DFT results

Ta substituting for Zr in Cs2ZrI6 (Fm-3m) (1 in 4) was studied in PBEsol0 (remark: doubtful), where its calculated gap between filled and empty levels equals 1.960 eV. Within PBE, the neutral hydrogen interstitial (H(i)) in BC8 silicon (32-atom cell) is found to have a calculated gap between filled and empty levels of 0.000 eV. A neutral tellurium vacancy (V(Te)) in MoWS2Te2 (P-6m2) (24-atom cell) was studied in SCAN, where its calculated gap between filled and empty levels equals 0.000 eV. Within PBEsol, a neutral indium-on-phosphorus antisite defect (In(P)) (next to 3 Al and 1 In) in AlIn3P2Sb2 (R3m) (32-atom cell) is found to have a calculated gap between filled and empty levels of 0.000 eV.